Simulation summary

We ran HISS on U3O8 [Cmmm] (+0.75% biaxial strain in the (010) plane) and found that its maximum spin magnetic moment on a single atom is 0.853 μB.